First-principles data

RPBE on r2SCAN geometries run on Li atom occupying an Zr site in amorphous Ni₅₀Zr₅₀, mean of the per-site values (remark: not checked against measurements; a learned potential made the glass; only 2 sites gave a value) finished: substitutional formation energy referenced to bulk Li and bulk Zr = 0.66 eV